{"compound": "MoReSe3S", "system": "sheet", "method": "PET-MAD-S 1.6 (machine-learned potential)", "mixing energy relative to isostructural MoReS₄ and MoReSe₄ sheets [meV atom⁻¹]": 9.869}